Simulation summary

According to PET-OMAD-S+D3(BJ) (machine-learned potential), GaBrI2 (Cm) has a volume of 33.4 Å³ per atom.
At the DFT (PBEsol) level, In5As2Sb3 (R3m) shows a density of states within about 0.2 eV of the Fermi level of 0.047 states/eV per atom, a shear modulus (Hill average) of 21.79 GPa, a Young's modulus (Hill average) of 56.60 GPa, an elastic constant C11 of 79.45 GPa, an elastic constant C12 of 32.55 GPa and an elastic constant C13 of 27.59 GPa.